Computed values

r2SCAN+rVV10 gives triclinic C20H20Cl2CoN4O10 (P-1, #2) an electron mass (along [111]) of 0.81 m_e.
r²SCAN gives Y3Au2Al9 (Immm) a nearest neighbours (Au–Al) of 2.57 Å, a nearest neighbours (Al–Al) of 2.58 Å and a nearest neighbours (Y–Al) of 3.10 Å.
r²SCAN predicts that LiMgPdSb (F-43m) has a permittivity at 633 nm (ε1) of 18 and a permittivity at 633 nm (ε2) of 13.
r2SCAN+rVV10 predicts that triclinic Mg-In-Bi compound Mg6InBi5 (P-1, #2) has a mean Bader charge (Mg) of 1.49 e, a mean Bader charge (In) of -0.85 e and a mean Bader charge (Bi) of -1.62 e.
r²SCAN gives orthorhombic magnesium zinc silicide Mg2ZnSi (Amm2, #38) a states at the Fermi level of 0.25 per eV per atom.
r²SCAN gives monoclinic lanthanum nickel iron oxide La2NiFeO6 (C2/m, #12) a mean spins with what they induce (Ni) of 1.58 μB and a mean spins with what they induce (Fe) of 4.4 μB.
r2SCAN+rVV10 predicts that monoclinic thallium indium plutonium telluride Tl3InPu2Te6 (C2/m, #12) has a field gradient Vzz (In) of 3.92 ×10²¹ V/m², a field gradient's asymmetry (In) of 0.25, a quadrupole coupling size (In) of 73.3 MHz and a highest NQR line (In) of 12.1 MHz.
r²SCAN gives LaCoGa3 (I4mm) a states at the Fermi level of 0.32 per eV per atom.
r²SCAN predicts that hexagonal Mg-Au compound Mg5Au (P-62m, #189) has a resistivity times mean free path along worst axis of 17.8 ×10⁻¹⁶ Ω m².
r²SCAN predicts that tetragonal YMg2GeN (P4/mmm, #123) has a sunlight absorbed by an opaque piece of 58 %, a daylight through a 10 nm film of 29 %, a width of hyperbolic range of 0.00 eV and a mean interband ε2 from 800 to 2500 nm of 12.
r²SCAN predicts that tetragonal CaZr(AsO4)2 (I-4m2, #119) has an electrons per atom (filled shells, Zr 4d) of 1.7, a band centre from the valence band top (filled shells, Zr 4d) of -3.24 eV, an electrons per atom (filled shells, As 4s) of 0.5, a band centre from the valence band top (filled shells, As 4s) of -8.05 eV, an electrons per atom (filled shells, As 4p) of 1.2 and a band centre from the valence band top (filled shells, As 4p) of -4.51 eV.
r2SCAN+rVV10 gives rhombohedral La7NBr12 (R-3, #148) an electrons per atom (filled shells, La 5d) of 1.8, a band centre from the Fermi level (filled shells, La 5d) of -3.05 eV, an electrons per atom (filled shells, La 4f) of 0.2, a band centre from the Fermi level (filled shells, La 4f) of -2.96 eV, an electrons per atom (filled shells, N 2p) of 3.9 and a band centre from the Fermi level (filled shells, N 2p) of -3.30 eV.
r²SCAN gives CuGaZrSe3 (Cmcm) a quadrupole coupling size (Ga) of 4.37 MHz, a highest NQR line (Ga) of 2.27 MHz, a field gradient Vzz (Zr) of 2.69 ×10²¹ V/m², a field gradient's asymmetry (Zr) of 0.82, a quadrupole coupling size (Zr) of 11.5 MHz and a highest NQR line (Zr) of 3.12 MHz.
r2SCAN+rVV10 gives tetragonal CsBr2F (P4/mmm, #123) an electron mass (in the ab plane) of 2.9 m_e and an electron mass (along c) of 0.16 m_e.
r²SCAN predicts that tetragonal La-Sc-Au-Ga compound La2ScAu3Ga4 (P-4m2, #115) has an electrons per atom (filled shells, La 5d) of 2.1, a band centre from the Fermi level (filled shells, La 5d) of -2.22 eV, an electrons per atom (filled shells, La 4f) of 0.2, a band centre from the Fermi level (filled shells, La 4f) of -1.53 eV, an electrons per atom (filled shells, Sc 3d) of 1.7 and a band centre from the Fermi level (filled shells, Sc 3d) of -1.52 eV.
r²SCAN gives rhombohedral tantalum vanadium antimonide Ta3V3Sb2 (R32, #155) a mean Bader basin volume (Ta) of 17.3 Å³, a mean Bader basin volume (V) of 12.1 Å³ and a mean Bader basin volume (Sb) of 22.5 Å³.
r²SCAN gives Ag4ZnAl (Cmmm) a mean Bader charge (Ag) of -0.40 e, a mean Bader charge (Zn) of 0.34 e and a mean Bader charge (Al) of 1.27 e.
r²SCAN gives cubic Ho-Cd compound HoCd (Pm-3m, #221) an elastic constant (C11) of 85.6 GPa, an elastic constant (C12) of 53.8 GPa and an elastic constant (C44) of 47.9 GPa.
r²SCAN predicts that orthorhombic BaSrAuGe2Si (Fmmm, #69) has a bulk modulus of 59 GPa.
r²SCAN gives cubic La-Sc compound LaSc7 (Fm-3m, #225) a volume of 26.2 Å³ per atom.
r²SCAN gives LaNiSb (F-43m) a mean Bader charge (La) of 1.41 e, a mean Bader charge (Ni) of -0.53 e and a mean Bader charge (Sb) of -0.88 e.
r²SCAN predicts that orthorhombic Nb-V-Rh compound Nb2VRh5 (Pbam, #55) has a quadrupole coupling size (V) of 2.53 MHz and a highest NQR line (V) of 0.498 MHz.
r²SCAN predicts that Ca2CuGa (P21/m) has a volume of 25.2 Å³ per atom.
r²SCAN predicts that rhombohedral yttrium silver carbide Y2AgC (R-3m, #166) has a net magnetic moment of 0.18 μB per atom.